Simulation summary

DFT (LDA) gives ErMg2La (Fm-3m) a maximum atom-resolved spin moment of 2.378 μ_B.
PBEsol+U+SOC gives hexagonal GdF3 (gadolinium fluoride) (No. 194) a maximum atom-resolved spin moment of 6.806 μ_B and a max. abs. orbital moment on a single atom of 0.008 μ_B.
As measured, RbVBr3 (P63/mmc) has an ordered moment of 1.5 μB (hexagonal, for V, extrapolated to 0 K). DFT (r2SCAN) predicts that hexagonal RbVBr3 (No. 194) has a maximum atom-resolved spin moment of 2.659 μ_B.
DFT (PBEsol) gives monoclinic Mg2Cr2O7 (No. 12) (up-up-down spin configuration) a maximum atom-resolved spin moment of 0.941 μ_B and a ΔE relative to the FM-initialised state of -1.134 meV per Cr atom.
DFT (r2SCAN) gives trigonal KMnBiCl6 (No. 149) (AFM stacking of FM (0001) layers) a maximum atom-resolved spin moment of 4.532 μ_B and an energy relative to the FM-initialized state of -0.47 meV per Mn atom.
TASK predicts that LiCe2RuO6 (C2/m) has a maximum atom-resolved spin moment of 1.150 μ_B.
HSE03 predicts that monoclinic WV3O8 (No. 10) has a maximum atom-resolved spin moment of 1.382 μ_B.
SOGGA gives monoclinic NiB2O4 (nickel metaborate) (No. 15) (+−+− spin arrangement) a maximum atom-resolved spin moment of 1.584 μ_B and an energy relative to the FM-initialized state of -0.337 meV per Ni atom.